First-principles data

PET-MAD-S 1.6 (machine-learned potential) predicts that F8Na6Sr (R-3) (remark: without LO-TO splitting) has a highest-frequency Γ mode without LO–TO splitting of 361 cm^-1. PBEsol predicts that I4Na2Pb (Cmmm) (biaxially strained by +2.4% in the (001) plane) (remark: without LO-TO splitting) has a highest-frequency Γ mode without LO–TO splitting of 153 cm^-1. r2SCAN predicts that ZrGaAl2 (I4/mmm) (at 5 GPa) (remark: without LO-TO splitting) has a highest-frequency Γ mode without LO–TO splitting of 327 cm^-1. PET-OMat-S (machine-learned potential) gives MnO3Zr (R-3) (remark: without LO-TO splitting) a highest-frequency Γ mode without LO–TO splitting of 616 cm^-1. HSE06 predicts that Al2In2N3Sb (Cm) (remark: without LO-TO splitting) has a highest-frequency Γ mode without LO–TO splitting of 703 cm^-1. PBEsol gives stannite-type Cu2GeHgS4 (uniaxial strain ε = -2.25% along [110]) (remark: without LO-TO splitting) a highest-frequency Γ mode without LO–TO splitting of 372 cm^-1. PBEsol predicts that HfTi2Mg (P4/mmm) (remark: without LO-TO splitting) has a highest-frequency Γ mode without LO–TO splitting of 300 cm^-1. SevenNet-l3i5 (machine-learned potential) gives As4GaIn4Sb (R3m) (in the In4GaP4Sb lattice) (remark: without LO-TO splitting) a highest-frequency Γ mode without LO–TO splitting of 240 cm^-1.